DFT results

When Sc9Al3SO2 in P-3m1 is calculated with vdW-DF3-opt1, the density of states within about 0.4 eV of the Fermi level is 0.689 states/eV per atom.

We ran WC on Ca8Ni3Pt in Pm (under uniaxial strain of -2.4% in the [001] direction) and found that its density of states within about 0.4 eV of the Fermi level is 0.758 states/eV per atom.

We ran HSE06 on HfZr4Se5Te5 in P3m1 (-1.5% uniaxial strain along [1-100]) and found that its density of states within about 0.4 eV of the Fermi level is 0.157 states/eV per atom.

We ran r2SCAN on TaNb2TiCo8 in P3m1 (remark: doubtful) and found that its density of states within about 0.4 eV of the Fermi level is 1.218 states/eV per atom, its spin polarisation near the Fermi level is -19.49 %, its shear modulus (Hill average) is 63.63 GPa, its Young's modulus (Hill average) is 172.3 GPa, its elastic constant C11 is 288.6 GPa and its elastic constant C12 is 155.2 GPa.

When CrRhPtPd in P4mm is calculated with r2SCAN, the density of states within about 0.4 eV of the Fermi level is 0.819 states/eV per atom and the largest spin moment on one atom is 2.788 μB.

We ran HSE06 on Nb3PtS6Se2 in P3m1 and found that its density of states within about 0.4 eV of the Fermi level is 0.347 states/eV per atom.

When Cr5B3 in I4/mcm (ε_biax = -0.75% in the (001) plane) is calculated with r2SCAN+rVV10, the density of states within about 0.4 eV of the Fermi level is 0.754 states/eV per atom.

We ran r2SCAN+SOC on PuAl3 in Pm-3m (ε_biax = +1.5% in the (001) plane) and found that its density of states within about 0.4 eV of the Fermi level is 0.947 states/eV per atom, its largest spin moment on one atom is 4.971 μB and its largest orbital moment on one atom, in size is 1.556 μB.

We ran r2SCAN+rVV10 on Ti4CoAg8Al3 in P4/mmm (at 8 GPa) and found that its density of states within about 0.4 eV of the Fermi level is 0.518 states/eV per atom, its spin polarisation near the Fermi level is 7.05 % and its largest spin moment on one atom is 1.942 μB.

When Os4O5 in Cmcm (keeping the Fe4O5 lattice) is calculated with vdW-DF-cx, the density of states within about 0.4 eV of the Fermi level is 0.694 states/eV per atom.

We ran PBEsol on La2SbSe in Imma and found that its density of states within about 0.4 eV of the Fermi level is 0.435 states/eV per atom.

We ran LDA on UMn4Al8 in I4/mmm and found that its density of states within about 0.4 eV of the Fermi level is 1.125 states/eV per atom, its spin polarisation near the Fermi level is 27.13 % and its largest spin moment on one atom is 1.268 μB.

When Mg3Pb3Cu4In4 in C2/m (C2/m order with 100% unlike pairs) is calculated with r2SCAN, the density of states within about 0.4 eV of the Fermi level is 0.326 states/eV per atom.

We ran r2SCAN+D3(BJ) on TaW4S9Te in R3m and found that its density of states within about 0.4 eV of the Fermi level is 0.153 states/eV per atom.

When Ni3AuSn2 in P6_3/mmc (ε_biax = +0.75% in the (0001) plane) is calculated with r2SCAN, the density of states within about 0.4 eV of the Fermi level is 0.519 states/eV per atom, the energy relative to the unstrained cell is 1.502 meV/atom and the mean in-plane stress, positive in tension is 2.042 GPa.

When ZrTiSi4 in P-1 (under +4.5% shear between [100] and [010]) is calculated with PBEsol, the density of states within about 0.4 eV of the Fermi level is 0.314 states/eV per atom, the energy relative to the unstrained cell is 8.841 meV/atom and the shear stress is 4.039 GPa.

When LaCuV2O7Cl in P4/mmm is calculated with PBEsol, the density of states within about 0.4 eV of the Fermi level is 0.295 states/eV per atom, the spin polarisation near the Fermi level is -0.43 % and the largest spin moment on one atom is 0.236 μB.

We ran r2SCAN on Sr3RuFe2S9 in P-3m1 and found that its density of states within about 0.4 eV of the Fermi level is 0.539 states/eV per atom, its spin polarisation near the Fermi level is -43.28 % and its largest spin moment on one atom is 3.371 μB.

We ran HSEsol on MoRh in Pmma and found that its density of states within about 0.4 eV of the Fermi level is 0.475 states/eV per atom.

We ran HSE06 on CaNi2Pd2Ga6 in Amm2 and found that its density of states within about 0.4 eV of the Fermi level is 0.298 states/eV per atom.

When LaPdZn in Pnma is calculated with r2SCAN+SOC, the density of states within about 0.4 eV of the Fermi level is 0.631 states/eV per atom.

When V3Fe2Co3 in Pm (keeping the Mn3Fe2Co3 lattice) is calculated with PBEsol, the density of states within about 0.4 eV of the Fermi level is 1.258 states/eV per atom and the largest spin moment on one atom is 1.206 μB.

When SrAuIn in Pnma (ε_biax = +0.75% in the (001) plane) is calculated with HSE06, the density of states within about 0.4 eV of the Fermi level is 0.394 states/eV per atom, the energy relative to the unstrained cell is 0.478 meV/atom and the mean in-plane stress, positive in tension is 0.405 GPa.

When Lu3Fe2Co6Ni in R-3m (keeping the Y3Fe2Co6Ni lattice) is calculated with r2SCAN, the density of states within about 0.4 eV of the Fermi level is 0.812 states/eV per atom, the spin polarisation near the Fermi level is -54.77 % and the largest spin moment on one atom is 2.815 μB.

We ran HSEsol on Ta2TiSi3C6 in P3m1 (remark: doubtful: the average over energy may be far from the value at the Fermi level itself, and can even change the other way) and found that its density of states within about 0.4 eV of the Fermi level is 0.254 states/eV per atom.

We ran r2SCAN on Sr7In3O2 in Cmmm (-1% uniaxial strain along [100]) and found that its density of states within about 0.4 eV of the Fermi level is 0.394 states/eV per atom, its energy relative to the unstrained cell is 0.598 meV/atom and its uniaxial stress, positive in tension is -0.564 GPa.

When Fe5Si7 in I4mm (ε_biax = -2% in the (001) plane) is calculated with TASK, the density of states within about 0.4 eV of the Fermi level is 0.512 states/eV per atom, the spin polarisation near the Fermi level is -62.94 % and the largest spin moment on one atom is 1.480 μB.

When URuGa5 in P4/mmm (under uniaxial strain of +2.4% in the [001] direction) is calculated with PBEsol, the density of states within about 0.4 eV of the Fermi level is 0.860 states/eV per atom, the largest spin moment on one atom is 1.688 μB, the energy relative to the unstrained cell is 3.481 meV/atom and the uniaxial stress, positive in tension is 2.664 GPa.

We ran r2SCAN on PdPt3Si4 in P-1 (-4.5% uniaxial strain along [100]) and found that its density of states within about 0.4 eV of the Fermi level is 0.241 states/eV per atom, its energy relative to the unstrained cell is 20.54 meV/atom and its uniaxial stress, positive in tension is -10.04 GPa.

We ran HSE06+D3(BJ) on C12Br8N4S2 in C2/m and found that its density of states within about 0.4 eV of the Fermi level is 0.209 states/eV per atom.

When Cu4Ag3In3Sn2 in R3m is calculated with HSE06, the density of states within about 0.4 eV of the Fermi level is 0.284 states/eV per atom.

When AuZn5 in P2_1/m (ε_biax = -2.25% in the (010) plane) is calculated with MS1, the density of states within about 0.4 eV of the Fermi level is 0.248 states/eV per atom.